Simulation summary

SnIn₇Ca (P3m1) / r2SCAN / volume per atom: 26.8 Å³ per atom